Pt2ZnSi2 (C2/m, monoclinic), Ge_Si, 25% Ge by PBEsol -> N(E) within ~0.4 eV of E_F 0.276 states/eV per atom
Mg5Ag4Cu (P4/mmm), neutral Mg vacancy (site 3 of 3), 40-atom cell, from the pure elements by BEEF-vdW (remark: doubtful: it includes the strain energy of another functional's geometry) -> formation energy E_f 1.36 eV
YRuO3(100) surface (Pnma, orthorhombic), 5.8 Å film by r2SCAN -> electron affinity χ 4.12 eV
Sc3Au2CuZn3(10-10) surface (P-62m, hexagonal), 12.2 Å film by PBEsol -> N(E) within ~0.2 eV of E_F 0.803 states/eV per atom
Na5NpO6 (C2/m) by PBEsol -> calculated largest energy gap near the Fermi level 1.337 eV, calculated highest occupied to lowest unoccupied eigenvalue gap 1.337 eV
Sc2Co12P7 (P-6, hexagonal) by v2-sregTM (remark: doubtful: the average over energy may be far from the value at the Fermi level itself, and can even change the other way) -> N(E) within ~0.4 eV of E_F 0.523 states/eV per atom, spin polarisation of the electronic states near the Fermi level 8.90 %
RhNi2Al3(110) surface (P4/mmm, tetragonal), 12.3 Å film by HISS -> N(E) within ~0.2 eV of E_F 0.295 states/eV per atom
Ir2Pt, (010) film, about 12 Å thick, with Co for the outermost Ir by PBEsol -> workfunction 5.21 eV
SiC (Amm2) by PBEsol -> calculated largest energy gap near the Fermi level 0.231 eV, calculated highest occupied to lowest unoccupied eigenvalue gap 0.231 eV [measured: SiC (6H): band gap = 3.0 eV (approximate value)]
CaBSi(11-20) surface (P-6m2, hexagonal), 8.8 Å film by LDA -> surface energy γ 1.72 J/m²
ordered Hf0.6Zr0.4S1.6Te0.4 (P-3m1, trigonal), neutral V_S (site 1 of 4), 45-atom cell by HISS -> N(E) within ~0.4 eV of E_F 0.233 states/eV per atom
PbCdI4 (C2/m, monoclinic), free-standing 2D crystal, 1 layer by vdW-DF-cx -> harmonic mean of the directional hole effective masses 0.834 m_0